Compound, Space group, Case, Method, Remark, Result
alpha-Ge, -, "migration of the titanium interstitial, path: the lowest for long-range travel, charge +1", r2SCAN, this method missed its lab check, "activation volume for migration (positive when the barrier increases with pressure) 11.0 Å³; strain derivative of the migration barrier for biaxial strain in the (001) plane (tensile positive), minimum over orientations -66 meV/%; strain derivative of the migration barrier for biaxial strain in the (001) plane (tensile positive), maximum over orientations -60 meV/%; min. dE_m/dε over orientations (uniaxial stress ∥ [110], tensile ε > 0) -53 meV/%; highest change in migration barrier per unit tensile strain over all orientations, uniaxial stress along [110] -6 meV/%"
hafnium oxide HfO2, Pca21, "migration of the ruthenium interstitial, path: the lowest for long-range travel along one line, charge +2", PBEsol, a rival form or path lies close; not checked against measurements, "activation volume for migration (positive when the barrier increases with pressure) -1.5 Å³; strain derivative of the migration barrier for biaxial strain in the (001) plane (tensile positive) 70 meV/%; change in migration barrier per unit tensile strain, uniaxial stress along [100] 65 meV/%"
wurtzite AlN, P63mc, "Sn migration by the interstitial mechanism, path: the lowest for long-range travel within one plane, charge 0", r2SCAN, depends on the cell's size; a rival form or path lies close; not checked against measurements, "activation volume for migration (positive when the barrier increases with pressure) 0.7 Å³; strain derivative of the migration barrier for biaxial strain in the (001) plane (tensile positive) 232 meV/%; min. dE_m/dε over orientations (uniaxial stress ∥ [100], tensile ε > 0) 55 meV/%; highest change in migration barrier per unit tensile strain over all orientations, uniaxial stress along [100] 97 meV/%"
alpha-quartz SiO2, -, "migration of the gold interstitial, path: the lowest for long-range travel along one line, charge +1", HSE06, a rival form or path lies close; not checked against measurements, "activation volume for migration (positive when the barrier increases with pressure) 4.9 Å³; strain derivative of the migration barrier for biaxial strain in the (001) plane (tensile positive) -21 meV/%; min. dE_m/dε over orientations (uniaxial stress ∥ [100], tensile ε > 0) -41 meV/%; highest change in migration barrier per unit tensile strain over all orientations, uniaxial stress along [100] 19 meV/%"
rutile SnO2, P42/mnm, "fluorine–vacancy pair moving on the oxygen sublattice, path: the lowest for long-range travel, charge +3", HSE06, the pair may not be bound; a rival form or path lies close; not checked against measurements, "activation volume for migration (positive when the barrier increases with pressure) -0.5 Å³; strain derivative of the migration barrier for biaxial strain in the (001) plane (tensile positive) 16 meV/%; min. dE_m/dε over orientations (uniaxial stress ∥ [100], tensile ε > 0) -49 meV/%; highest change in migration barrier per unit tensile strain over all orientations, uniaxial stress along [100] 56 meV/%"
monoclinic ZrO2, -, "migration of the indium interstitial, path: the lowest for long-range travel within one plane, charge +1", PBEsol, a rival form or path lies close; not checked against measurements, "activation volume for migration (positive when the barrier increases with pressure) 4.7 Å³; strain derivative of the migration barrier for biaxial strain in the (001) plane (tensile positive) 39 meV/%; change in migration barrier per unit tensile strain, uniaxial stress along [100] 47 meV/%"
wurtzite GaN, -, "migration of the beryllium interstitial, path: the lowest for long-range travel within one plane, charge +2", PBEsol, a rival form or path lies close; not checked against measurements, "activation volume for migration (positive when the barrier increases with pressure) -0.4 Å³; strain derivative of the migration barrier for biaxial strain in the (001) plane (tensile positive) 20 meV/%; min. dE_m/dε over orientations (uniaxial stress ∥ [100], tensile ε > 0) 6 meV/%; highest change in migration barrier per unit tensile strain over all orientations, uniaxial stress along [100] 8 meV/%"
α-Al2O3, R-3c, "nitrogen–vacancy pair moving on the oxygen sublattice, path: the lowest for long-range travel, charge +1", HSE06, a rival form or path lies close; not checked against measurements, "activation volume for migration (positive when the barrier increases with pressure) 6.0 Å³; strain derivative of the migration barrier for biaxial strain in the (001) plane (tensile positive) -261 meV/%; min. dE_m/dε over orientations (uniaxial stress ∥ [100], tensile ε > 0) -116 meV/%; highest change in migration barrier per unit tensile strain over all orientations, uniaxial stress along [100] -48 meV/%"